DFT results

Q: What does dielectric-dependent r2SCAN hybrid on r2SCAN geometries give for Ni on Si's site at the C core of the Frank partial of vacancy type in SiC (P63mc) (4H polytype, Burgers vector 1/4[0001], line along ⟨11-20⟩, fault plane (0001), lowest core structure found, one defect per 12.3 Å of line) (remark: the same calculation in r2SCAN missed its lab check in Si; the core shifts or is rebuilt, so it depends on the defects' spacing)?
A: The dislocation binding energy with the Fermi level at the middle of the band gap, positive if attractive, defect charge -1 in the bulk and 0 at the dislocation core is 1.79 eV.

Q: What does HSE06 on r2SCAN geometries give for W_Si at the 90° Shockley partial in silicon (Fd-3m) (Burgers vector 1/6⟨112⟩, line along ⟨110⟩, glide plane (111), core structure: glide set, with the double-period reconstruction, one defect per 15.4 Å of line) (remark: the same calculation in r2SCAN missed its lab check)?
A: The dislocation binding energy for a Fermi level 0.09 eV above the valence band maximum, positive if attractive is 0.84 eV and the dislocation binding energy for a Fermi level 0.97 eV above the valence band maximum, positive if attractive is 1.27 eV.